Simulation summary

detailed balance with unit sticking on rev-vdW-DF2 predicts that AlH2(acac) adsorbed on Al-terminated Ni2Al3(10-11) (acac: acetylacetonate) (remark: this method missed its lab check on binding energies; a bond is so stretched that an adsorbate may be little more than its pieces) has a log₁₀ of the desorption rate coefficient in s⁻¹ at 200 °C of -11.9, a log₁₀ of the desorption rate coefficient in s⁻¹ at 300 °C of -6.4 and a log₁₀ of the desorption rate coefficient in s⁻¹ at 400 °C of -2.5.

detailed balance with unit sticking on optB88-vdW//rev-vdW-DF2 gives Co/Si-terminated CoSi2(110) with adsorbed cyclo-C(CHCH3)CHCHCHCH (remark: the same calculation in rev-vdW-DF2 missed its lab check on binding energies) a log₁₀ of the desorption rate coefficient in s⁻¹ at 200 °C of -2.3, a log₁₀ of the desorption rate coefficient in s⁻¹ at 300 °C of 1.6 and a log₁₀ of the desorption rate coefficient in s⁻¹ at 400 °C of 4.3.

detailed balance with unit sticking on r2SCAN+rVV10//rev-vdW-DF2 predicts that adsorbed cyclo[C(CHCH3)CHCHCHCH] on the Al-terminated NiAl(100) surface (remark: the same calculation in rev-vdW-DF2 missed its lab check on binding energies) has a log₁₀ of the desorption rate coefficient in s⁻¹ at 200 °C of -20.0, a log₁₀ of the desorption rate coefficient in s⁻¹ at 300 °C of -13.2 and a log₁₀ of the desorption rate coefficient in s⁻¹ at 400 °C of -8.5.

detailed balance with unit sticking on rev-vdW-DF2 gives Zr(CH3O)(MeCp)2(CH3) adsorbed on Si-terminated ZrSi2(021) (axes c < a < b) (remark: this method missed its lab check on binding energies) a log₁₀ of the desorption rate coefficient in s⁻¹ at 200 °C of 5.2, a log₁₀ of the desorption rate coefficient in s⁻¹ at 300 °C of 7.6 and a log₁₀ of the desorption rate coefficient in s⁻¹ at 400 °C of 9.3.

detailed balance with unit sticking on rev-vdW-DF2 gives CH4 at Al-terminated ZrAl3(110) (D0₂₃ phase) (remark: this method missed its lab check on binding energies) a log₁₀ of the desorption rate coefficient in s⁻¹ at 200 °C of 11.3, a log₁₀ of the desorption rate coefficient in s⁻¹ at 300 °C of 11.4 and a log₁₀ of the desorption rate coefficient in s⁻¹ at 400 °C of 11.4.

detailed balance with unit sticking on r2SCAN+rVV10//rev-vdW-DF2 gives Al(CH3CH(CH2)CH3)2(hfac) adsorbed on Al/Cu-terminated θ-CuAl2(101) (hfac: hexafluoroacetylacetonate) (remark: the same calculation in rev-vdW-DF2 missed its lab check on binding energies; the surface itself rearranges) a log₁₀ of the desorption rate coefficient in s⁻¹ at 200 °C of -2.1, a log₁₀ of the desorption rate coefficient in s⁻¹ at 300 °C of 1.8 and a log₁₀ of the desorption rate coefficient in s⁻¹ at 400 °C of 4.5.

detailed balance with unit sticking on rev-vdW-DF2 predicts that AlH2(iPr-amd) adsorbed on Co(0001) (iPr-amd: N,N'-diisopropylacetamidinate) (remark: this method missed its lab check on binding energies) has a log₁₀ of the desorption rate coefficient in s⁻¹ at 200 °C of -2.9 and a log₁₀ of the desorption rate coefficient in s⁻¹ at 300 °C of 1.0.

detailed balance with unit sticking on rev-vdW-DF2 predicts that SiCl3CH3 on Si/Ti-terminated Ti5Si3(0001) (remark: this method missed its lab check on binding energies; the program warned about an electronic state) has a log₁₀ of the desorption rate coefficient in s⁻¹ at 200 °C of 6.5, a log₁₀ of the desorption rate coefficient in s⁻¹ at 300 °C of 8.3 and a log₁₀ of the desorption rate coefficient in s⁻¹ at 400 °C of 9.5.

detailed balance with unit sticking on RPBE//rev-vdW-DF2 predicts that CHCCCH adsorbed on Rh(100) (remark: the same calculation in rev-vdW-DF2 missed its lab check on binding energies) has a log₁₀ of the desorption rate coefficient in s⁻¹ at 200 °C of -21.3, a log₁₀ of the desorption rate coefficient in s⁻¹ at 300 °C of -14.4 and a log₁₀ of the desorption rate coefficient in s⁻¹ at 400 °C of -9.6.

detailed balance with unit sticking on r2SCAN+rVV10//rev-vdW-DF2 gives PF3 on the Mo/Si-terminated (110) surface of tetragonal MoSi2 (remark: the same calculation in rev-vdW-DF2 missed its lab check on binding energies) a log₁₀ of the desorption rate coefficient in s⁻¹ at 200 °C of -3.9, a log₁₀ of the desorption rate coefficient in s⁻¹ at 300 °C of -0.4 and a log₁₀ of the desorption rate coefficient in s⁻¹ at 400 °C of 2.1.

detailed balance with unit sticking on rev-vdW-DF2 gives atomic F adsorbed on Pt(111) (remark: this method missed its lab check on binding energies) a log₁₀ of the desorption rate coefficient in s⁻¹ at 200 °C of -18.6, a log₁₀ of the desorption rate coefficient in s⁻¹ at 300 °C of -12.9 and a log₁₀ of the desorption rate coefficient in s⁻¹ at 400 °C of -8.9.

detailed balance with unit sticking on optB88-vdW//rev-vdW-DF2 gives Ir(CH2CHCH2)(CO)3 adsorbed on Ir(100) (remark: the same calculation in rev-vdW-DF2 missed its lab check on binding energies) a log₁₀ of the desorption rate coefficient in s⁻¹ at 200 °C of -33.0, a log₁₀ of the desorption rate coefficient in s⁻¹ at 300 °C of -23.8 and a log₁₀ of the desorption rate coefficient in s⁻¹ at 400 °C of -17.4.